MnVK2H6 (Fm-3m) | r2SCAN | bulk modulus 48 GPa
ZrN2O5 (P-1) | r2SCAN+rVV10 | density 2.95 g/cm³ | cohesive energy 5.25 eV/atom
Li2CdGeSe4 (Pmn21) | r2SCAN+rVV10 | formation energy -0.87 eV per atom
Th4NiN4 (I4/mmm) | the RPA on formation and cohesion (on r2SCAN's orbitals) | formation energy by the RPA -1.32 eV per atom
V2OF2 (P-3m1) | r2SCAN+rVV10 | density 4.73 g/cm³ | energy above competing phases 74 meV/atom | cohesive energy 5.58 eV/atom
Ba3SrHf2Re2O12 (Pn-3m) | r2SCAN | volume 13.7 Å³ per atom
TaNF2 (P21/m) | r2SCAN+rVV10 | net magnetic moment 0.00 μB per atom
ScAgBa2O4 (P4/mmm) | r2SCAN | formation energy -2.72 eV per atom